Computed values

Calculations on NiPdNpO₆ in P3̄1c, trigonal with r2SCAN+U yield a ΔE_hull of 55 meV atom⁻¹, a theoretical density of 7.96 g cm⁻³ and an energy of formation including the spin-orbit interaction of -1.829 eV atom⁻¹.